GGA-PBEsol run on KBa2O6I (space group #225) (remark: doubtful) finished: hole eff. mass (directional harmonic avg.) = 2.229 m0
r2SCAN meta-GGA run on C10H7I2NO3S (space group #2) finished: hole eff. mass (directional harmonic avg.) = 4.911 m0
GGA-PBEsol run on K2NaGeOF5 (space group #107), +1.5% biaxial strain in the (110) plane finished: hole eff. mass (directional harmonic avg.) = 2.640 m0, strain-induced change in total energy = 1.043 meV per atom, average in-plane normal stress (+ tensile, − compressive) = 1.204 GPa
r2SCAN meta-GGA run on MgHg3Se4 (space group #12) finished: hole eff. mass (directional harmonic avg.) = 0.388 m0
DFT-LDA run on C20H8F2Mn2O8S2 (space group P-1) (remark: doubtful) finished: hole eff. mass (directional harmonic avg.) = 3.003 m0
GGA-PBEsol run on Mg2CdSn3O6 (space group #8) finished: hole eff. mass (directional harmonic avg.) = 0.797 m0
r2SCAN+D3(BJ)-ATM run on SnPt2S3Se3 (space group P3m1), -2.4% biaxial strain in the (0001) plane, other dimensions held finished: hole eff. mass (directional harmonic avg.) = 0.826 m0, strain-induced change in total energy = 17.51 meV per atom, average in-plane normal stress (+ tensile, − compressive) = -5.679 GPa
r2SCAN meta-GGA run on BAs (space group #136) finished: hole eff. mass (directional harmonic avg.) = 0.292 m0